Computed values

trigonal Mg<sub>2</sub>Cd<sub>4</sub>S<sub>3</sub>Se<sub>3</sub> (space group P3m1), biaxial ε<sub>∥</sub> = +1%, (0001) plane / PET-MAD-S 1.6 (machine-learned potential) / volume 26.4 Å³ per atom
cubic TaIr<sub>7</sub> (space group Fm-3m) / BEEF-vdW / Poisson's ratio (Hill average) 0.242 / longitudinal speed of sound in a polycrystal 5.231 km/s / transverse speed of sound in a polycrystal 3.052 km/s / elastic Debye temperature 409.2 K
monoclinic bismuth niobate (space group C2/c) / r²SCAN+D3(BJ)-ATM / hole mass (harmonic mean over directions) 0.753 m_e
rhombohedral CdZn<sub>3</sub>SnO<sub>6</sub> (space group R3m) / r²SCAN / volume 12.6 Å³ per atom